Calculated properties

ordered Mg₀.₇₅Zn₀.₂₅Sn₀.₅Si₀.₅O₃ [P1] was studied in SevenNet-l3i5+D3(BJ) (machine-learned potential) (remark: without LO-TO splitting), where its highest phonon wavenumber at q = 0 (without LO–TO splitting) equals 941 cm-1.